rhombohedral nickel monoaluminide (space group R-3m, #166), Cu-for-Ni substitution, under +1.6% of biaxial strain in the (0001) plane ({111} on the underlying cubic axes), 1 in 16 by MACE-MPA-0 (machine-learned potential) → ΔE_sub 0.56 eV
Ba3HfTi2O9 (space group Pmm2), Pb substituting for Ba (site 1 of 2), 1 in 6 by vdW-DF (remark: doubtful: it includes the strain energy of another functional's geometry) → ΔE_sub 4.46 eV
trigonal palladium monoselenide (space group P-3m1, #164), Cu-for-Pd substitution, 1 in 18 by DFT (PBE) → ΔE_sub 0.37 eV
trigonal PtSSe3Sn (space group P3m1, #156), Sb-for-S substitution, 1 in 4 by DFT-LDA (remark: doubtful: it includes the strain energy of another functional's geometry) → ΔE_sub 1.36 eV
cubic F6KNaTi (space group F-43m, #216), Rb-for-K substitution, 1 in 4 by LAK (remark: doubtful: it includes the strain energy of another functional's geometry) → ΔE_sub -0.06 eV
hexagonal MoS2Se2W (space group P-6m2, #187), Ta-for-W substitution, 1 in 4 by PET-OMat-S+D3(BJ) (machine-learned potential) → ΔE_sub -0.62 eV
rock-salt hafnium mononitride (space group Fm-3m, #225), Se-for-N substitution, 1 in 16 by SevenNet-0 (machine-learned potential) → ΔE_sub 4.16 eV
HfTiO4 (space group I-4m2), Nb substituting for Ti, 1 in 5 by DFT (PBE) (remark: doubtful: it includes the strain energy of another functional's geometry) → ΔE_sub 1.46 eV
monoclinic Ge3N8Si3 (space group C2, #5), In-for-Ge substitution (site 2 of 2), 1 in 6 by MACE-MPA-0 (machine-learned potential) → ΔE_sub 1.93 eV
ZrWSe2Te2 (space group P3m1), Sb substituting for Zr, 1 in 4 by PET-OMat-S (machine-learned potential) (remark: doubtful: it includes the strain energy of another functional's geometry) → ΔE_sub 3.13 eV
trigonal AgGeY (space group P31m, #157), Ga-for-Ge substitution (next to 3 Ag and 6 Y), 1 in 9 by DFT (PBE) (remark: doubtful: it includes the strain energy of another functional's geometry) → ΔE_sub 0.57 eV
tetragonal O6RuSr2Ti (space group P4/mmm, #123), La-for-Sr substitution, 1 in 8 by DFT-LDA → ΔE_sub -1.59 eV